Computed values

Crystal	Case	Method	Remark	Result
hydroxylated α-cristobalite SiO2(101) (single silanols, 4.9 OH/nm²)	band of the bend of OH bonded to Hf and Si (one mode per cell) at the reacting site before the step O-HfCl3* + N2H4 → O-HfCl2(NHNH2)* + HCl (earlier: HfCl4 binds at O-H and loses Cl as HCl), 1.6 nm² cell	PBEsol	not checked against measurements; rough, from few k-points	absolute IR intensity A per cell (E ∥ surface, both directions summed) 120 km/mol
a parallel bilayer of WSe2 in AbA BcB stacking	sites lettered from the bottom, anions in capitals, doped by two symmetric gates, carriers at 300 K, atoms held fixed	rev-vdW-DF2	not checked against measurements	share of the doped holes in layer 1 from the bottom at p2D = 3×10¹³ cm⁻² 0.45; share of the doped holes in layer 2 from the bottom at p2D = 3×10¹³ cm⁻² 0.55; share of the doped holes in layer 1 from the bottom at p2D = 1×10¹³ cm⁻² 0.44; share of the doped holes in layer 2 from the bottom at p2D = 1×10¹³ cm⁻² 0.56; share of the doped holes in layer 1 from the bottom at p2D = 0.3×10¹³ cm⁻² 0.44; share of the doped holes in layer 2 from the bottom at p2D = 0.3×10¹³ cm⁻² 0.56
interstitial fluorine in amorphous indium gallium zinc oxide (In:Ga:Zn = 5:1:3)	at a site where it rests at charge -1 as a fluoride ion, with F bonded to In at 2.17 Å, Zn at 2.20 Å, Zn at 2.23 Å, Fermi level at the conduction band minimum, against ½F2	HSE06 (relaxed in HSE06)	a learned potential made the glass; not checked against measurements; one site in one model	defect formation energy, q = -1 -2.75 eV
fourth intermediate in the aqueous cleavage of the Si-N bond of SiH(NH2)2-NHSiH3 (a cluster model of hydrogen-rich nitride or polysilazane) by water (helped by H3PO4)	3 further explicit waters, etchant at 1 mol/L, associative path; at this point: adduct	ωB97M-V/SMD//B3LYP-D4	-	Wiberg bond order (WBO) of the silicon–nitrogen bond to the leaving group 0.67; IAO net charge q(Si) of the central atom 1.49 e; q_IAO(leaving N) -1.19 e
gas-phase silyl group transfer between ZnCl2 and SiH4 producing Zn(SiH3)Cl and HCl	-	PW6B95-D3(BJ)//ωB97X-D3(BJ)	not checked against measurements	molar reaction enthalpy ΔrH at T = 298 K 82.0 kJ mol⁻¹
the gas-phase reaction BiMeCl2 → BiCl2 + Me	-	a collision-limit estimate on ωB97M-V//PBE0-D3(BJ)	not checked against measurements	upper-bound log10 k(p→∞) at 200 °C, with k in s⁻¹ -5.2; upper-bound log10 k(p→∞) at 300 °C, with k in s⁻¹ -1.2; upper-bound log10 k(p→∞) at 400 °C, with k in s⁻¹ 1.6
monoclinic (P21/c) Hf0.5Zr0.5O2 with Sc on 6.25% of the cation sites and compensating vacancies on 1.56% of the O sites	stress-free, one quasi-random Hf15Zr15Sc2O63 cell	r2SCAN+rVV10	-	⟨ε^S⟩, static relative permittivity 18.2; lowest principal low-frequency permittivity at constant strain, electronic plus ionic 15.3; ε2^S (static, ε1^S ≤ ε2^S ≤ ε3^S, principal values) 19.0; maximum principal static dielectric constant, strain-clamped 20.3
GaAs	B substituting for As (B_As), charge -2, no free-carrier scattering, 1e20 defects/cm³	HSE06 (partly with r2SCAN force constants) + T-matrix and Boltzmann transport	the same calculation in r2SCAN missed its lab check on dopants that give free carriers; the defect's scattering is probably a little low	lattice thermal conductivity at 300 K with a boundary scattering length of 20 nm 5.93 W m-1 K-1; lattice thermal conductivity at 300 K with a boundary scattering length of 100 nm 12.5 W m-1 K-1; lattice thermal conductivity at 300 K with a boundary scattering length of 1000 nm 23.7 W m-1 K-1